* AgAs4GaGe2 (I-4, tetragonal): r2SCAN+rVV10 density 5.56 g/cm³, energy above competing phases 65 meV/atom, cohesive energy 3.40 eV/atom, states at Fermi level 0.01 per eV per atom